Simulation summary

* fluorinated monoclinic HfO2(-111), with 18.3 F per nm², reaction Hf* + 4 F* + THF(g) → Hf vacancy + HfF4(THF)(g) at a top Hf atom (originally bonded to 6 F; already out on the surface, 6.3 Å from its lattice site), in a rebuilt form of the surface, 1.31 nm² cell: r2SCAN+rVV10 (remark: not checked against measurements; the surface has many rebuilt forms, and lower ones may exist; the surface is metastable, as it has a lower form) total reaction energy per atom removed 1.49 eV
* bulk solid LaF<sub>3</sub> [P-3c1], etch reaction LaF3(s) + 2 H2O(g) → LaF(OH)2(g) + 2 HF(g): HSE06-D3(BJ)//r2SCAN+rVV10 (remark: only r2SCAN+rVV10 has a lab check's verdict) total reaction energy per atom removed 5.78 eV
* bulk solid SnF<sub>4</sub> [I4/mmm], etch reaction SnF4(s) + H2O(g) → SnF3(OH)(g) + HF(g): r2SCAN+rVV10 total reaction energy per atom removed 2.35 eV
* CdF<sub>2</sub>(111) facet, reaction Cd* + 2 F* + 2 C2H6(g) → Cd vacancy + Cd(C2H5)2(g) + 2 HF(g) at a top Cd atom (originally bonded to 7 F), periodic surface cell, 1.50 nm² in area: HSE06-D3(BJ)//r2SCAN+rVV10 (remark: r2SCAN+rVV10 missed its lab check on which materials etch) total reaction energy per atom removed 5.69 eV